## Ta2NbC3 in C2/m
PBEsol results
near-Fermi-level density of states (DOS, window half-width ≈ 0.4 eV): 0.329 states/eV per atom